TaCrAl (Amm2) by r2SCAN => average Bader volume per Ta atom 17.3 Å³, average Bader volume per Cr atom 15.8 Å³, average Bader volume per Al atom 10.8 Å³
VSnZnF6 (P-31c) by r²SCAN+U => Pugh's ratio B/G 3.48, vl 4.77 km/s, transverse elastic wave velocity vt 2.18 km/s, mean acoustic wave velocity 2.45 km/s, Debye temperature (ΘD) 301 K, minimum phonon thermal conductivity 0.86 W/(m·K)
Ho2PmLi3Te6 (C2/m) by r²SCAN+rVV10 (remark: 4f levels left out) => theoretical electronic band gap 1.17 eV
CuAg2SbS4 (I-42m) by r2SCAN => DOS at EF 0.004 per eV per atom